Computed values

- Bi1 Ni2 O4 (Fd-3m): r2SCAN meta-GGA (remark: the magnetic order is undecided) maximum local moment m_max 1.50 μ_B, saturation magnetization 0.43 T, absolute value of the spin polarization at E_F 21 %, energy of the lowest non-ferromagnetic order relative to the ferromagnetic state 1 meV per magnetic atom
- In1 O6 Y3 (R-3): r2SCAN+rVV10 E_f -3.41 eV per atom
- Hg2 Mg1 (I4/mmm), (110) facet: DFT (PBEsol) work function 4.02 eV
- L12 ScIr3 (Pm-3m): r2SCAN, from the Fermi surface mean intraband plasma frequency 6.28 eV
- Ag4 O4 S1 Te1 (P213): HSE06 hybrid DFT calculated E_gap 1.82 eV
- Ca2Cu2HfS5 (C2/m), (010) surface: r2SCAN meta-GGA adsorption energy of intact H2 (r²SCAN) -0.16 eV
- Ba2 Mg1 O7 Si2 (C2/c): r2SCAN meta-GGA D_calc 4.33 g/cc, energy above the convex hull of competing phases -18 meV/atom, energy of cohesion 6.14 eV per atom; vs measured: Ba2 Mg1 O7 Si2 (phase not stated): density = 4.26 g/cm³ (Eu-doped)
- Ca1 Cu1 Ge2 (Cmcm): r2SCAN meta-GGA E_f -0.45 eV per atom
- Ag1 Te2 Y1 (P-421m): HSE06 with spin-orbit coupling calculated E_gap 1.39 eV
- ordered TlHf0.125Ti0.875WO5F (Cm), (20-1) facet: r2SCAN meta-GGA specific surface energy 0.67 J/m2
- Ga3 Ir1 Tb1 (Pm-3m), (221) facet: r2SCAN meta-GGA specific surface energy 1.39 J/m2
- Co6 Fe1 Ga3 (R3m): r2SCAN meta-GGA maximum local moment m_max 2.99 μ_B, saturation magnetization 1.12 T, absolute value of the spin polarization at E_F 46 %, energy of the lowest non-ferromagnetic order relative to the ferromagnetic state 27 meV per magnetic atom
- Nb2 Ta1 W2 (Cmcm): r2SCAN+rVV10 E_f -0.05 eV per atom
- Ac1 Ga1 N1 (R-3m): r2SCAN, harmonic softest optical mode frequency at the Γ point (r2SCAN, negative for an unstable mode) 90 cm^-1, frequency of the top phonon branch at Γ at the r2SCAN level, ignoring LO-TO splitting 472 cm^-1, lowest r2SCAN vibrational frequency among modes that double the unit cell (negative for an imaginary mode) 48 cm^-1, r2SCAN most negative phonon frequency (0 if no imaginary modes) 0 cm^-1, upper limit of the r2SCAN phonon spectrum 498 cm^-1, avg. phonon freq. (DFT, r2SCAN) 213 cm^-1
- Co1 Si4 (I4/mmm), (100) facet, no spin: DFT (PBEsol) work function 4.74 eV
- Cu4 P10 Sn1 (R3m): r2SCAN+rVV10 E_f -0.17 eV per atom